Computed values

We ran optB88-vdW//rev-vdW-DF2 on Ru(PhEt)(chd) adsorbed on Ru(0001) precovered with 7.5 NH per nm² (1.59 nm² cell, PhEt: ethylbenzene, chd: 1,3-cyclohexadiene) (remark: the same calculation in rev-vdW-DF2 missed its lab check on clean surfaces) and found that its adsorption energy (negative if bound) is -1.21 eV. When wurtzite Al0.67Sc0.33N with La on 8.33% of the cation sites ((0001) film at +2% biaxial strain, one quasi-random Al28Sc16La4N48 cell, single domain) is calculated with PBEsol (remark: not checked against measurements), the piezoelectric constant e33 is 3.15 C/m², the piezoelectric constant e31 is -0.68 C/m², the piezoelectric constant e15 is -0.30 C/m² and the piezoelectric constant e31,f of a clamped film is -3.09 C/m². When the reaction O-H* + Hf(NMe2)4 → O-Hf(NMe2)3* + HNMe2 (Hf(NMe2)4 = tetrakis(dimethylamido)hafnium) at a full inhibitor layer of pivalic acid (bound by tBuCOOH + OH* → C5H9O2* + H2O; 2.8 per nm²) on non-crystalline SiO₂ with 4.1 surface OH groups per square nanometer (cell footprint 1.45 nm², gas pressure set to 10 Pa) is calculated with transition-state theory on rev-vdW-DF2//r2SCAN+rVV10 (remark: not checked against measurements; an unconfirmed saddle; one patch of a glass that a learned potential made; the slab has a lower form; with estimated vibrations), the log10 of the net rate per site in s⁻¹, ignoring competing reactions (150 °C) is -9.4, the log10 of the net rate per site in s⁻¹, ignoring competing reactions (250 °C) is -9.0 and the log10 of the net rate per site in s⁻¹, ignoring competing reactions (350 °C) is -8.8. We ran DD-RSH-CAM on phosphorus incorporated on the nitrogen sublattice (PN) in hexagonal boron nitride and found that its transition level above valence band (+1/0) is 1.12 eV, its transition level below conduction band (+1/0) is 5.61 eV, its transition level above valence band (0/-1) is 5.76 eV, its transition level below conduction band (0/-1) is 0.97 eV, its transition level above valence band (-1/-2) is 6.36 eV and its transition level below conduction band (-1/-2) is 0.37 eV.